Calculated properties

Crystal  System  Method  Result
clean Ge(001)-2×1  reaction SnH4(g) → SnH3* + H* (dissociative adsorption; SnH3 goes to the Ge atom and H to the Sn atom) at neighbouring atoms of two dimers in one row (bare Ge and bare Sn), 2.56 nm² cell  r2SCAN+rVV10  length of the newly formed Sn-Ge bond in the product 3.04 angstrom; length of the newly formed H-Sn bond in the product 1.74 angstrom
otherwise H-terminated Ge(001)-(2×1)  reaction SnCl4(g) → SnCl3* + Cl* (dissociative adsorption) at the two atoms of one dimer (bare Ge and bare Ge), A = 2.56 nm² per surface cell  r2SCAN+rVV10  length of the newly formed Sn-Ge bond in the product 2.62 angstrom; length of the newly formed Cl-Ge bond in the product 2.18 angstrom